Computed values

Calculations on ordered Hg0.4Zn0.6S0.4Se0.6 (space group R3m, #160) with r2SCAN yield a lowest optical phonon at the zone centre (negative if imaginary) of 19.92 cm⁻¹.
With Stillinger-Weber (force field), we obtain for Cd3Hg3S2Se4 (space group P3m1, #156) a lowest optical phonon at the zone centre (negative if imaginary) of 27.89 cm⁻¹.